Simulation summary

Within HSE12, Mo₂TaSiC₄ in P3m1 (remark: without LO-TO splitting) is found to have a maximum zone-center phonon frequency (no LO-TO splitting) of 752 cm^-1.
Ni₄TaHfSi₄ in Cmmm (at a pressure of 20 GPa) was studied in HSE06 (remark: without LO-TO splitting), where its maximum zone-center phonon frequency (no LO-TO splitting) equals 614 cm^-1.
CdMg₂CaO₄ in Cmmm ((001) biaxial strain, ε = -3%) was studied in r2SCAN+D3(BJ)-ATM (remark: without LO-TO splitting), where its maximum zone-center phonon frequency (no LO-TO splitting) equals 628 cm^-1.
Within SevenNet-l3i5 (machine-learned potential), ordered SrZn₁.₅Cd₀.₅O₃ in C2 (remark: without LO-TO splitting) is found to have a maximum zone-center phonon frequency (no LO-TO splitting) of 577 cm^-1.
Within PET-MAD-S 1.6 (machine-learned potential), AlAu₄Hf in Cmmm (remark: without LO-TO splitting) is found to have a maximum zone-center phonon frequency (no LO-TO splitting) of 193 cm^-1.
AuBaO₄ in P1̄ (same cell size and shape as BaCuO₄) was studied in HSE06 (remark: without LO-TO splitting), where its maximum zone-center phonon frequency (no LO-TO splitting) equals 1292 cm^-1.
Within PET-MAD-S 1.6+D3(BJ) (machine-learned potential), InGa2Al3Sb6 in P3m1 (remark: without LO-TO splitting) is found to have a maximum zone-center phonon frequency (no LO-TO splitting) of 326 cm^-1.
Zn₃Ca₂O₅ in R3m was studied in rigid-ion Morse (force field) (remark: without LO-TO splitting), where its maximum zone-center phonon frequency (no LO-TO splitting) equals 708 cm^-1.
CdPb₄Se₅ in R3̄m was studied in LDA (remark: without LO-TO splitting), where its maximum zone-center phonon frequency (no LO-TO splitting) equals 155 cm^-1.
Within HSE06, ordered Cd₂Sn₀.₅Ge₀.₅O₄ in C2/m ((010) biaxial strain, ε = +0.5%) (remark: without LO-TO splitting) is found to have a maximum zone-center phonon frequency (no LO-TO splitting) of 644 cm^-1.
magnesium dicarbide in P4₂/mnm ((110) biaxial strain, ε = +1.6%) was studied in PBEsol (remark: without LO-TO splitting), where its maximum zone-center phonon frequency (no LO-TO splitting) equals 1954 cm^-1.
Zr₃C₂Si in P6₃/mmc was studied in HSE03 (remark: without LO-TO splitting), where its maximum zone-center phonon frequency (no LO-TO splitting) equals 621 cm^-1.
Within PBEsol, ordered Mg₀.₄Cd₀.₆Se in R3m (remark: without LO-TO splitting) is found to have a maximum zone-center phonon frequency (no LO-TO splitting) of 308 cm^-1.
Zr₃N₂ in R3̄m was studied in HSE06 (remark: without LO-TO splitting), where its maximum zone-center phonon frequency (no LO-TO splitting) equals 500 cm^-1.
ReNCl4 in I4 was studied in r2SCAN+rVV10 (remark: without LO-TO splitting), where its maximum zone-center phonon frequency (no LO-TO splitting) equals 1045 cm^-1.
B₃As₂Sb in I4̄m2 (+4.5% [001]/[110] shear strain) was studied in PBEsol (remark: without LO-TO splitting), where its maximum zone-center phonon frequency (no LO-TO splitting) equals 693 cm^-1.